Simulation summary

orthorhombic molybdenum(VI) oxide, free-standing 2D crystal, 1 layer by GGA-PBEsol => ionisation energy 8.1 eV; vs measured: MoO3 (Pnma): ionisation energy = 9.5 eV